First-principles data

Q: What does r²SCAN on r²SCAN+rVV10 geometries give for a surface Al atom (bonded to 3 N, and to C of the adsorbate; 0.2 Å above the adsorbate-free surface's top heavy atom) beside reacted GaEt3 (split into C4H10Ga (on Al and N) and C2H5 (on Al)) on pristine AlN(10-10) (surface coverage 1.08 nm⁻²) (remark: other products may be lower)?
A: The Bader charge on Al in the ground state is 2.37 e and the Bader charge of Al with the core hole (hole charge included) is 2.56 e.